Simulation summary

We ran DFT-r2SCAN on calcium indium oxide (Ca2In2O5) (space group Ima2) (remark: doubtful) and found that its hole mass (harmonic mean over directions) is 0.916 m_e.